Na2SrPbBr6 (space group R3, No. 146)
functional: SCAN
mean electron effective mass: 1.22 m_e

MgY2ScN (space group P4/mmm, No. 123)
functional: r2SCAN meta-GGA
volume: 21.6 Å³/atom

In2Ga2STe3 (space group P3m1)
functional: r2SCAN+D3(BJ)
hole mass (harmonic mean over directions): 0.224 m_e

Zr5Ru3 (space group P4/mmm, No. 123), -1.5% uniaxial strain along [110]
functional: r2SCAN meta-GGA
density of states within about 0.2 eV of the Fermi level: 0.646 states/eV per atom
energy relative to the unstrained cell: 2.044 meV/atom
uniaxial stress, positive in tension: -2.377 GPa

Na2HPS4 (space group P1, No. 1)
functional: DFT (PBEsol)
hole mass (harmonic mean over directions): 1.553 m_e
shear modulus (Hill average): 5.29 GPa
Young's modulus (Hill average): 13.99 GPa
Poisson's ratio (Hill average): 0.322
longitudinal speed of sound in a polycrystal: 3.234 km/s

Ga2GeTe (space group I-42d, No. 122), at 4 GPa
functional: DFT (PBEsol)
lowest optical phonon at the zone centre (negative if imaginary): 43.81 cm⁻¹

Sc3VO4Cl4 (space group Fmm2, No. 42)
functional: DFT-LDA
remark: doubtful: it includes the strain energy of another functional's geometry
energy of mixing from ScOCl and VOCl in the Pmmn structure: 25.64 meV/atom

Ga3AlPAs3 (space group R3m, No. 160)
functional: HSE06 hybrid DFT
theoretical band gap: 1.84 eV

NaLiAu2F8 (space group C2/m, No. 12)
functional: SevenNet-l3i5 (machine-learned potential)
formation energy: -1.74 eV/atom

Al3B2As5 (space group R3m, No. 160), +2.4% biaxial strain in the (10-10) plane, other dimensions held
functional: DFT (PBEsol)
energy relative to the unstrained cell: 14.40 meV/atom
mean in-plane stress, positive in tension: 4.786 GPa

SbAsV2O8 (space group P2, No. 3)
functional: DFT (PBEsol)
remark: without LO-TO splitting
highest zone-center phonon frequency: 901 cm-1

Zr3RhAl3Ge2 (space group P-62m, No. 189)
functional: HSE06 hybrid DFT
remark: doubtful: it includes the strain energy of another functional's geometry
formation energy: -0.86 eV/atom